formula & case & method & remark & result \\
\hline
splitting of Si(OH)F$_2$-OH at its Si-O bond by H$_2$PO$_4$⁻ dissolved in water & associative pathway, 3 additional explicit waters, etchant concentration 1 mol/L & ωB97M-V/SMD//B3LYP-D4 & this method missed its lab check & G$_{rel}$ of the reactant complex (RC) at 25 °C, with the infinitely separated reactants set to zero -10.3 kJ mol⁻¹; G(TS1) − G(separated reactants) for Si–O formation at 25 °C 6.7 kJ mol⁻¹; G$_{rel}$ of the 1st intermediate (adduct, T = 25 °C, referenced to separated reactants) -6.1 kJ mol⁻¹; G(TS2) − G(separated reactants) for H transfer at 25 °C 20.5 kJ mol⁻¹; G(INT2, adduct) − G(separated reactants) at 25 °C 18.3 kJ mol⁻¹; relative Gibbs energy of TS3 (Si-O scission, 25 °C, separated reactants = 0) 26.7 kJ mol⁻¹ \\
aqueous silicon–carbon bond hydrolysis facilitated by 1,2-diaminoethane in the Si(OSiH$_3$)(OH)$_2$–CH$_3$ cluster representing a low-κ organosilicate & associative pathway, 3 additional explicit waters, etchant concentration 1 mol/L & LC-ωPBE-D3(BJ)/SMD//B3LYP-D4 & this method missed its lab check & G$_{rel}$ of the reactant complex (RC) at 25 °C, with the infinitely separated reactants set to zero 2.5 kJ mol⁻¹; ΔG‡(TS1) vs. separated reactants (Si–O formation + H transfer, 25 °C) 61.6 kJ mol⁻¹; free energy of the adduct intermediate relative to the isolated reactants at 25 °C 48.9 kJ mol⁻¹; ΔG of TS2 vs. separated reactants (Si–C cleavage + H transfer, 25 °C) 154.6 kJ mol⁻¹; G(product complex) − G(separated reactants) at 25 °C -85.1 kJ mol⁻¹ \\